- Fe1 Nb1 S6 Ta1 (P1): HSE06+D3 mean bond length at the Nb site for 6-fold coordination 2.420 Å
- Nb2 Re1 Se8 Sn1 (Cm): rev-vdW-DF2 mean bond length at the Nb site for 6-fold coordination 2.601 Å, mean bond length at the Sn site for 6-fold coordination 2.812 Å
- As3 Mo1 Nb1 (C2/m): r2SCAN meta-GGA mean bond length at the Nb site for 6-fold coordination 2.613 Å
- La5 Nb2 O12 (C2/m): r2SCAN meta-GGA mean bond length at the Nb site for 6-fold coordination 2.038 Å
- Nb2SnO6 (C2/c): HSE06 hybrid DFT mean bond length at the Nb site for 6-fold coordination 2.005 Å